Computed values

Within r²SCAN with HSE06 band edges, a film of Ru2Si on GaP (110) (remark: this method failed a lab check: a barrier's change between two contacts on one III–V crystal; this method failed a lab check: a barrier's change between two nitrides or other such compounds on Si or Ge) is found to have a ΦBn of 1.36 eV and a ΦBp of 0.879 eV.
Ni (001) on top of polar orthorhombic hafnia-structured ZrO2 (110) was studied in r²SCAN+rVV10 with HSE06 band edges, where its ΦBn equals 2.49 eV. Measurements on Ni on ZrO2 find a Schottky barrier for electrons of 3.2 eV (ALD film on (100) Si, internal photoemission).